C14H15N3 (Cc); r2SCAN+rVV10; theoretical minimum vertical gap between the valence and conduction bands 3.66 eV